First-principles data

## trigonal K₂PtC₂ (P3̄m1, #164), +2% biaxial strain parallel to (0001), zero out-of-plane strain
PBEsol results
strain energy Es: 2.970 meV atom⁻¹
average in-plane normal stress (+ tensile, − compressive): 1.055 GPa

## Ta2NbMoCo8 (P3m1), -0.8% uniaxial strain along [0001]
PET-OMat-S (machine-learned potential) results
strain energy Es: 0.669 meV atom⁻¹
σ_uniaxial (tensile > 0): -2.201 GPa

## hexagonal BaAgAs (P6₃/mmc, #194), +1.5% [0001] uniaxial strain
PBE results
strain energy Es: 1.004 meV atom⁻¹
σ_uniaxial (tensile > 0): 0.834 GPa

## monoclinic ordered GeSe₀.₅Te₀.₅ (Cm, #8), under biaxial strain of -2% in the (010) plane
SevenNet-l3i5 (machine-learned potential) results
strain energy Es: 4.128 meV atom⁻¹
average in-plane normal stress (+ tensile, − compressive): -1.324 GPa

## rhombohedral Na₃LiCl₃I (R3m, #160), under biaxial strain of -1% in the (0001) plane
SevenNet-l3i5+D3(BJ) (machine-learned potential) results
strain energy Es: 0.676 meV atom⁻¹
average in-plane normal stress (+ tensile, − compressive): -0.484 GPa

## VW (Cmmm), +2% biaxial strain in the (001) plane, other dimensions held
PBE results
remark: doubtful: it includes the strain energy of another functional's geometry
strain energy Es: -5.724 meV atom⁻¹

## trigonal In₂GaP₂Sb (P3m1, #156), sheared by +3% between the [0001] and [112̄0] axes
PBEsol results
strain energy Es: 1.876 meV atom⁻¹
tangential stress: 0.755 GPa

## tetragonal Ba₄PbTi₅O₁₅ (P4/mmm, #123), -1.5% [110] uniaxial strain
PBE results
strain energy Es: 2.592 meV atom⁻¹
σ_uniaxial (tensile > 0): -4.087 GPa

## corundum V2O3 (R-3c), -3% biaxial strain in the (10-10) plane, other dimensions held
PBEsol results
remark: doubtful
strain energy Es: 35.04 meV atom⁻¹

## rhombohedral ordered Mg₀.₇₅Zn₀.₂₅O (R3̄m, #166), +0.5% [112̄0] uniaxial strain
rigid-ion Morse (force field) results
strain energy Es: 0.191 meV atom⁻¹
σ_uniaxial (tensile > 0): 1.297 GPa

## W₂MoTe₂SSe₃, 2D sheet, in-plane strain: -0.75%, biaxial
CHGNet 0.3.0+D3(BJ) (machine-learned potential) results
strain energy Es: 1.020 meV atom⁻¹
mean normal membrane stress (tension positive): -0.724 N/m

## orthorhombic Ag₂Cu₂Al (Immm, #71), under biaxial strain of +1.2% in the (100) plane
EAM (force field) results
strain energy Es: 2.436 meV atom⁻¹
average in-plane normal stress (+ tensile, − compressive): 2.124 GPa

## cubic RbKPtI₆ (F4̄3m, #216), -0.75% [111] uniaxial strain
MACE-MPA-0 (machine-learned potential) results
strain energy Es: 0.094 meV atom⁻¹
σ_uniaxial (tensile > 0): -0.097 GPa

## MgCdSnGeO6 (R3), -1% uniaxial strain along [1-100]
PET-MAD-S 1.6 (machine-learned potential) results
strain energy Es: 0.948 meV atom⁻¹
σ_uniaxial (tensile > 0): -2.741 GPa

## cubic Na₄MoWO₈ (F4̄3m, #216), -1.2% [110] uniaxial strain
r2SCAN results
strain energy Es: 0.556 meV atom⁻¹
σ_uniaxial (tensile > 0): -1.069 GPa

## trigonal ordered Hg₀.₅Zn₀.₅Se (P3m1, #156), under biaxial strain of +0.8% in the (101̄0) plane
MACE-MPA-0 (machine-learned potential) results
strain energy Es: 0.808 meV atom⁻¹
average in-plane normal stress (+ tensile, − compressive): 0.594 GPa